LAK on r2SCAN geometries gives an O atom (bonded to 2 In, 1 Ga and 1 Zn; 3.03 Å from the defect) at an O vacancy holding two H (charge +2; as one H on metal and a hydroxyl; the missing O was bonded to 2 In and 1 Ga; nearest metals Ga at 1.9 Å, In at 2.0 Å, In at 2.3 Å, Ga at 3.3 Å and Zn at 3.6 Å) in amorphous InGaZnO4 (cooled at 3 K/ps) (remark: such values missed their lab check; a learned potential made the glass; the sign means little, as η is near 1) a ¹⁷O NMR quadrupolar coupling parameter C_Q of -2.39 MHz.